| compound | symmetry | method | remark | KCl–KH mixing energy (Fm-3m endmembers as reference) [meV atom⁻¹] |
|---|---|---|---|---|
| tetragonal K₂HCl | P4/mmm | r2SCANh | doubtful: it includes the strain energy of another functional's geometry | 33.74 |
| cubic K₄H₃Cl | Pm-3m | DFT (r2SCAN) | doubtful: it includes the strain energy of another functional's geometry | 33.23 |